Task: estimate the HSE06 result for an O vacancy (charge +1; the missing O was bonded to 3 In and 1 Ga; nearest metals Ga at 1.9 Å, In at 2.3 Å, In at 2.6 Å, In at 2.6 Å and Ga at 3.2 Å) in amorphous phase of In-Ga-Zn-O with 1:4:1 cation stoichiometry (remark: not checked against measurements; a learned potential made the glass).
Answer: energy of charge state q minus the mean energy of states q−1 and q+1 (q is never stable when positive) 1.00 eV

Q: What does HSE06 give for an O vacancy holding two H (charge +1; as two H on metals; the missing O was bonded to 2 In, 1 Ga and 1 Zn; nearest metals Ga at 2.1 Å, In at 2.2 Å, Zn at 2.3 Å, In at 2.5 Å and Zn at 3.2 Å) in amorphous-phase InGaZnO4 (remark: not checked against measurements; a learned potential made the glass; the structure isn't a minimum in HSE06)?
A: The energy of charge state q minus the mean energy of states q−1 and q+1 (q is never stable when positive) is 2.48 eV.